Computed values

At the PBEsol level, rhombohedral ordered GaP$_{0.25}$As$_{0.5}$Sb$_{0.25}$ in #160 shows a B$_0$ of 66 GPa.
At the MACE-MPA-0+D3(BJ) (machine-learned potential) level, orthorhombic InGaO$_3$ in #36 (+1.5% [100] uniaxial strain, lateral dimensions fixed) shows an energy difference ΔE with respect to the unstrained lattice of 1.963 meV atom⁻¹ and an axial stress under uniaxial loading (tensile positive) of 3.247 GPa.
At the HSEsol level, orthorhombic ScZnRhO$_4$ in #74 shows a cell volume per atom of 11.0 Å^3/atom.
At the PBEsol level, triclinic InGa$_5$Sb$_4$As$_2$ in #1 shows a B$_0$ of 54 GPa.
According to HSE06, tetragonal LaHgBiO in #129 has a lowest Γ-point phonon frequency excluding acoustic modes (imaginary reported as negative) of 30.56 cm⁻¹.
At the GFN1-xTB (tight binding) level, GeSi10C in P3m1 (+0.75% biaxial strain in the (11-20) plane) (remark: without LO-TO splitting) shows a highest phonon wavenumber at q = 0 (without LO–TO splitting) of 638 cm⁻¹.
According to r2SCAN, tetragonal YSc$_2$GaN in #123 has a ΔH$_f$ of -1.23 eV per atom.
At the OFR2 level, Ca2PdRh in Fm-3m (on the lattice of Ca2PdAu) (remark: doubtful) shows a mean magnitude of the group velocity on the Fermi surface of 6.646 10⁵ m/s.
According to MACE-MPA-0 (machine-learned potential), tetragonal Ir$_5$Al$_4$Ge in #123 (uniaxial [110] strain of +1%) has a lowest Γ-point phonon frequency excluding acoustic modes (imaginary reported as negative) of 27.25 cm⁻¹.
At the PBEsol on HSE06 bands + spin-orbit coupling level, tetragonal AlB$_3$N$_4$ in #115 shows a μ$_h$ (⊥ c, 300 K) of 62.65 cm²/Vs, a μ$_h$ along c at 300 K of 51.51 cm²/Vs, a mean mobility of holes parallel to the strained plane at 300 K of 62.65 cm²/Vs and a p-type carrier mobility at 300 K, perpendicular to the plane of applied strain of 51.51 cm²/Vs.
According to r2SCAN, KAu2PSe4 in I222 (at 1.5 GPa) has a cell volume per atom of 26.5 Å^3/atom.
At the r2SCAN level, tetragonal ZrAu in #129 shows a C$_{13}$ of 107.6 GPa, a C$_{33}$ of 206.9 GPa, a C$_{44}$ of 73.87 GPa, a Poisson's ratio (Hill) of 0.308, an aggregate compressional wave velocity V$_P$ of 4.261 km/s and an aggregate shear-wave velocity V$_S$ of 2.246 km/s.